HSE06 run on Hg3(AsO4)2 in Cmce finished: highest zone-centre vibrational wavenumber from HSE06, excluding the LO shift = 870 cm^-1
HSE06 run on Ag2HgSnSeS3 in Cm finished: highest zone-centre vibrational wavenumber from HSE06, excluding the LO shift = 337 cm^-1
HSE06 run on Zr3GeO8 in I-42m finished: highest zone-centre vibrational wavenumber from HSE06, excluding the LO shift = 777 cm^-1, HSE06 IIR of the most intense line = 4071 km/mol per formula unit, volume-normalized sum of all IR mode intensities calculated with HSE06 = 100.11 km/mol per Å³, relative contribution of the most intense peak to the total infrared intensity at the HSE06 level = 31 %, HSE06 frequency of the most intense IR mode = 549 cm^-1
HSE06 run on Na2BeSnS4 in I-4 finished: highest zone-centre vibrational wavenumber from HSE06, excluding the LO shift = 520 cm^-1, dS/dΩ of the strongest Raman line with ω > 50 cm⁻¹ (HSE06) = 1042.6 10⁻⁹ per cm and steradian, total Raman dS/dΩ (HSE06, non-LO modes with ω > 50 cm⁻¹) = 2047.1 10⁻⁹ per cm and steradian, integrated intensity of the strongest Raman mode normalized to the total spectral area, calculated with HSE06 = 51 %, wavenumber of the most intense Raman band calculated with HSE06 = 360 cm^-1